Formula & Symmetry & Case & Functional & Cell volume per atom [Å³ per atom] \\
\hline
PNO & Cc & +3% biaxial strain in the (001) plane & PET-OMAD-S (machine-learned potential) & 13.3 \\
intermetallic Mo3In & Cmmm & - & optB86b-vdW & 16.8 \\